Calculated properties

CuNdO₂ [I4₁/amd, No. 141] (on the lattice of NaNdO2) was studied in DFT (PBE), where its ⟨d_NN⟩ equals 2.368 angstrom and its ⟨d⟩ from the Cu site to its 4 NNs equals 2.413 angstrom.
MgLi₂ [Fd3̄m, No. 227] (+2% biaxial strain in the (001) plane, other dimensions held) was studied in DFT (PBEsol), where its ⟨d_NN⟩ equals 2.938 angstrom, its shortest Mg–neighbor distance in the first coordination shell equals 3.245 angstrom and its longest Mg–neighbour distance in the first coordination sphere equals 3.422 angstrom.
Within DFT (PBEsol), AlV [P6̄m2, No. 187] (+1.5% biaxial strain in the (0001) plane, other dimensions held) is found to have a ⟨d_NN⟩ of 2.711 angstrom, a shortest Al–neighbor distance in the first coordination shell of 2.711 angstrom and a longest Al–neighbour distance in the first coordination sphere of 2.771 angstrom.
Within PBE+D3(BJ), Sb10Se3 [R-3m] (on the lattice of Sb10Te3) is found to have a ⟨d_NN⟩ of 2.929 angstrom and an average first-shell bond length around the Se site of 2.964 angstrom.
CaBe2CS [P3m1] (+3.6% biaxial strain in the (0001) plane, other dimensions held) was studied in DFT (PBE), where its ⟨d_NN⟩ equals 2.067 angstrom, its shortest Ca–neighbor distance in the first coordination shell equals 2.527 angstrom and its longest Ca–neighbour distance in the first coordination sphere equals 3.004 angstrom.
Within DFT (PBEsol), HZO [P2₁, No. 4] (+2.4% biaxial strain in the (001) plane, other dimensions held) is found to have a ⟨d_NN⟩ of 2.089 angstrom, a shortest Hf–neighbor distance in the first coordination shell of 2.062 angstrom and a longest Hf–neighbour distance in the first coordination sphere of 2.301 angstrom.
MgGa2C2 [P-6m2] was studied in r2SCAN meta-GGA (remark: doubtful), where its ⟨d_NN⟩ equals 2.022 angstrom and its c equals 6.088 angstrom.
MnIrSi [Pnma, No. 62] (on the lattice of MnCoSi) was studied in DFT (PBEsol), where its ⟨d_NN⟩ equals 2.262 angstrom and its ⟨d⟩ from the Ir site to its 4 NNs equals 2.281 angstrom.
Within DFT-LDA, NiCu₃As₂ [P4̄m2, No. 115] (on the lattice of PtCu3As2) is found to have a ⟨d_NN⟩ of 2.497 angstrom and a ⟨d⟩ from the Ni site to its 12 NNs of 2.594 angstrom.
Ag₂PdP₂O₇ [C2/c, No. 15] (+2% biaxial strain in the (010) plane, other dimensions held) was studied in DFT (PBE), where its ⟨d_NN⟩ equals 1.714 angstrom, its shortest O–neighbor distance in the first coordination shell equals 1.516 angstrom and its longest O–neighbour distance in the first coordination sphere equals 1.628 angstrom.
Ni₄SiGe₃ [Cm, No. 8] (-2.4% uniaxial strain along [100], other dimensions held) was studied in DFT (PBEsol), where its ⟨d_NN⟩ equals 2.362 angstrom, its shortest Si–neighbor distance in the first coordination shell equals 2.313 angstrom and its longest Si–neighbour distance in the first coordination sphere equals 2.375 angstrom.
Within r2SCAN meta-GGA, PZT 50/50 [P4/mmm, No. 123] (on the lattice of Ba2ZrTiO6) is found to have a ⟨d_NN⟩ of 2.186 angstrom and a ⟨d⟩ from the Pb site to its 12 NNs of 2.901 angstrom.
MgZn2-type YRe₂ (on the lattice of ZrRe2) was studied in DFT (PBE), where its ⟨d_NN⟩ equals 2.766 angstrom and its ⟨d⟩ from the Y site to its 16 NNs equals 3.137 angstrom.
hafnium titanate [P2₁2₁2, No. 18] (+3% shear strain between [100] and [010]) was studied in DFT (PBEsol), where its ⟨d_NN⟩ equals 1.952 angstrom, its shortest O–neighbor distance in the first coordination shell equals 1.883 angstrom and its longest O–neighbour distance in the first coordination sphere equals 2.177 angstrom.
Within DFT (PBE), TiGe₂O₆ [C2, No. 5] (-3% biaxial strain in the (010) plane, other dimensions held) is found to have a ⟨d_NN⟩ of 1.765 angstrom, a shortest Ge–neighbor distance in the first coordination shell of 1.750 angstrom and a longest Ge–neighbour distance in the first coordination sphere of 1.772 angstrom.
Within rev-vdW-DF2, MoTiSe₃Te [P2₁/m, No. 11] (+1% uniaxial strain along [100], other dimensions held) is found to have a ⟨d_NN⟩ of 2.586 angstrom, a shortest Se–neighbor distance in the first coordination shell of 2.517 angstrom and a longest Se–neighbour distance in the first coordination sphere of 2.589 angstrom.
Within DFT (PBE), Hg₆S₃Se₂Te [P3m1, No. 156] (on the lattice of Cd6S3Se2Te) is found to have a ⟨d_NN⟩ of 2.623 angstrom and a ⟨d⟩ from the Hg site to its 4 NNs of 2.662 angstrom.
Within DFT (PBEsol), MgZnO₂ [P4̄m2, No. 115] (+5.4% shear strain between [110] and [001]) is found to have a ⟨d_NN⟩ of 1.966 angstrom, a shortest Mg–neighbor distance in the first coordination shell of 1.961 angstrom and a longest Mg–neighbour distance in the first coordination sphere of 1.990 angstrom.
Within DFT (PBE), zinc pyroarsenate [C2/m, No. 12] (on the lattice of Zn2V2O7) is found to have a ⟨d_NN⟩ of 1.771 angstrom and a ⟨d⟩ from the As site to its 4 NNs of 1.726 angstrom.
Within DFT (PBEsol), Hg₂F [P3̄m1, No. 164] (on the lattice of Ag2F) is found to have a ⟨d_NN⟩ of 2.419 angstrom and a ⟨d⟩ from the Hg site to its 3 NNs of 2.419 angstrom.
Within DFT (PBEsol), SnSiO₄ [P2, No. 3] (+2.4% biaxial strain in the (100) plane, other dimensions held) is found to have a ⟨d_NN⟩ of 1.722 angstrom, a shortest Si–neighbor distance in the first coordination shell of 1.629 angstrom and a longest Si–neighbour distance in the first coordination sphere of 1.654 angstrom.
Fe₃NiB₂ [Fmm2, No. 42] (+1.12% shear strain between [001] and [100]) was studied in DFT (PBEsol), where its ⟨d_NN⟩ equals 2.121 angstrom, its shortest Ni–neighbor distance in the first coordination shell equals 2.133 angstrom and its longest Ni–neighbour distance in the first coordination sphere equals 2.676 angstrom.
Sb₄S₄BrI₃ [Pm, No. 6] (+1% uniaxial strain along [001], other dimensions held) was studied in PBE+D3(BJ), where its ⟨d_NN⟩ equals 2.698 angstrom, its shortest S–neighbor distance in the first coordination shell equals 2.505 angstrom and its longest S–neighbour distance in the first coordination sphere equals 2.689 angstrom.
Within DFT (PBEsol), TaTi₃Si₃Ge [Pmm2, No. 25] (+2.4% biaxial strain in the (001) plane, other dimensions held) is found to have a ⟨d_NN⟩ of 2.606 angstrom, a shortest Si–neighbor distance in the first coordination shell of 2.584 angstrom and a longest Si–neighbour distance in the first coordination sphere of 2.993 angstrom.
Within DFT (PBE), SrY2Si2 [P4mm] (+2% uniaxial strain along [001], other dimensions held) is found to have a ⟨d_NN⟩ of 2.882 angstrom, a shortest Si–neighbor distance in the first coordination shell of 2.792 angstrom and a longest Si–neighbour distance in the first coordination sphere of 3.064 angstrom.
chalcopyrite silver aluminium selenide (+3% biaxial strain in the (110) plane, other dimensions held) was studied in DFT (PBE), where its ⟨d_NN⟩ equals 2.524 angstrom, its shortest Al–neighbor distance in the first coordination shell equals 2.459 angstrom and its longest Al–neighbour distance in the first coordination sphere equals 2.470 angstrom.
Zn₂NCl [P3m1, No. 156] (+3% biaxial strain in the (0001) plane, other dimensions held) was studied in PBE+D3(BJ), where its ⟨d_NN⟩ equals 2.078 angstrom, its shortest Cl–neighbor distance in the first coordination shell equals 2.470 angstrom and its longest Cl–neighbour distance in the first coordination sphere equals 2.470 angstrom.
AgLiTa2O6 [Cmmm] (on the lattice of NaLiTa2O6) was studied in DFT (PBE), where its ⟨d_NN⟩ equals 2.086 angstrom and its ⟨d⟩ from the Ag site to its 8 NNs equals 2.616 angstrom.
KSn₃P₃ [Pnma, No. 62] (-3.6% uniaxial strain along [010], other dimensions held) was studied in DFT (PBE), where its ⟨d_NN⟩ equals 2.661 angstrom, its shortest K–neighbor distance in the first coordination shell equals 3.288 angstrom and its longest K–neighbour distance in the first coordination sphere equals 3.448 angstrom.
Cu₂InAlO₄ [Imm2, No. 44] (+1% biaxial strain in the (100) plane, other dimensions held) was studied in DFT (PBE), where its ⟨d_NN⟩ equals 1.928 angstrom, its shortest Al–neighbor distance in the first coordination shell equals 1.940 angstrom and its longest Al–neighbour distance in the first coordination sphere equals 2.015 angstrom.
Within r2SCAN meta-GGA, TiNbN2 [P4/mmm] (+2.4% biaxial strain in the (110) plane, other dimensions held) is found to have a ⟨d_NN⟩ of 2.170 angstrom, a shortest Ti–neighbor distance in the first coordination shell of 2.170 angstrom and a longest Ti–neighbour distance in the first coordination sphere of 2.222 angstrom.
Within DFT (PBE), zinc selenide [P6₃mc, No. 186] (on the lattice of ZnS) is found to have a ⟨d_NN⟩ of 2.356 angstrom and a ⟨d⟩ from the Se site to its 4 NNs of 2.357 angstrom.